Simulation summary

NiFeSr2O5 (No. 42) by PBE+U => lattice parameter a 7.877 angstrom, b 8.096 angstrom, c-axis length 15.79 angstrom